Computed values

According to PBEsol, In₂Ba₂O₅ in I4/mmm has a structural energy difference relative to the Ima2 form of 157.8 meV atom⁻¹.
According to PET-OMAD-S (machine-learned potential), ZnGeN₂ in P3m1 has a structural energy difference relative to the Ima2 form of -262.7 meV atom⁻¹.
At the PBE level, rutile-type SiO₂ (remark: doubtful: it includes the strain energy of another functional's geometry) shows a structural energy difference relative to the Ima2 form of 181.4 meV atom⁻¹.